[DFT-r2SCAN] InGaZnO4 (R3m) with Ta on 4% of the Ga sites (4.9×10²⁰ cm⁻³), crystal with Ga and Zn in separate layers, periodic array of neutral dopants, at the undoped r2SCAN lattice, no spin-orbit coupling (remark: not checked against measurements): ⟨E⟩ − E_VBM of the lowest Ta d conduction-band level = 3.74 eV, minimum energy of the lowest Ta d level in the CB, measured from the valence band maximum = 3.68 eV, top of the lowest tantalum d level in the conduction band relative to the valence band maximum = 3.77 eV, filling fraction of the lowest-lying Ta d state in the conduction band = 0.0 %, tantalum share of the lowest Ta d band in the conduction band = 66 %